First-principles data

CaSnS₂ (space group P4/mmm); DFT-PBEsol (remark: doubtful); total-energy difference E − E_P21/m: -22.81 meV/atom
CaAs₂ (space group Cmcm); DFT-PBEsol; total-energy difference E − E_P21/m: 31.45 meV/atom